Calculated properties

With r2SCAN, we obtain for Ca3 Ho1 Pd4 in P4/mmm a formation energy per atom of -0.76 eV per atom.
With r2SCAN, we obtain for Hf23 N12 Pt1 in Pmm2 a formation energy per atom of -1.27 eV per atom.
With r2SCAN, we obtain for Co2 O4 Sr1 in P21/m a formation energy per atom of -1.84 eV per atom.
With r2SCAN, we obtain for Ti3CuO in Cmcm a formation energy per atom of -1.25 eV per atom.
Calculations on Au2 Mg3 Sn1 in P-3m1 with r2SCAN yield a formation energy per atom of -0.40 eV per atom.
Calculations on B1 Pd32 in Pm-3m (non-spin-polarized) with r2SCAN+rVV10 yield a formation energy per atom of -0.03 eV per atom.
Calculations on HgS2 in Pa-3 with HSE06 yield a formation energy per atom of 0.00 eV per atom.
With r2SCAN, we obtain for bilayer perovskite Sr3Rh2O7 a formation energy per atom of -2.07 eV per atom.
Calculations on NaNb3O8 (sodium triniobate) in P21/m with r2SCAN yield a formation energy per atom of -2.74 eV per atom.
With r2SCAN, we obtain for Zr2Te in C2/m a formation energy per atom of -0.71 eV per atom.
With r2SCANh, we obtain for Mg16Sn7Ge8SiP32 in I-4 a formation energy per atom of -0.42 eV per atom.
Calculations on As1 In2 Li1 Te2 in I-4m2 (non-spin-polarized) with r2SCAN yield a formation energy per atom of -0.64 eV per atom.
With r2SCAN+U+rVV10, we obtain for Mn1 Ni1 O6 Sc2 in P21/c a formation energy per atom of -2.79 eV per atom.
Calculations on Pd8 Ru1 Se15 in R3 with r2SCAN+rVV10 yield a formation energy per atom of -0.20 eV per atom.
With r2SCAN, we obtain for Ga1 Gd1 Ni2 in Pna21 a formation energy per atom of -0.51 eV per atom.
Calculations on Ta3 Te2 in I4/mmm with vdW-DF3-opt2 yield a formation energy per atom of -0.23 eV per atom.
Calculations on Al2 Pd13 in C2/m with r2SCAN yield a formation energy per atom of -0.35 eV per atom.
Calculations on Gd3 In2 Mg3 Pb1 in P-62m with r2SCAN+rVV10 yield a formation energy per atom of -0.47 eV per atom.
Calculations on Hg3 Se2 Te1 in Cc with r2SCAN yield a formation energy per atom of -0.23 eV per atom.
Calculations on Mo2 Ta1 Ti2 in R-3m with r2SCAN yield a formation energy per atom of -0.14 eV per atom.
With r2SCANh, we obtain for Mo1 N48 Sc15 W16 in P1 a formation energy per atom of -1.04 eV per atom.
Calculations on Ir1 O12 Y6 in R-3 with r2SCAN yield a formation energy per atom of -3.26 eV per atom.
With r2SCAN, we obtain for Fe1 Pt2 Ti1 in P4/mmm a formation energy per atom of -0.76 eV per atom.
With r2SCAN+rVV10, we obtain for tetragonal BiOCl in P4/nmm a formation energy per atom of -1.50 eV per atom. As measured, BiOCl (P4/nmm) has a formation enthalpy of -366.9 kJ/mol (tetragonal, 298 K).